DFT results

formula; space group; case; method; remark; result
ScAl₇N₈; Cm, #8; La dopant on a Sc site, an ordered alloy; DD-RSH-CAM; less sure for a partly filled d or f shell; "(+1/0) level relative to the valence band maximum 1.52 eV; (+1/0) level's depth below the conduction band minimum 4.49 eV"
clean Si(111)-2×2 with adatoms; -; band of the Si-H stretch of SiH bonded to four Si (one mode per cell) at the reacting site after the step SnH4(g) → SnH3* + H* (at an adatom and the nearest rest atom (bare Si and bare Si)), 1.5 nm² cell; GGA-PBEsol; "not checked against measurements; the product may have lower forms; rough, from few k-points"; absolute IR intensity A per cell (E ∥ surface, both directions summed) 0.7 km/mol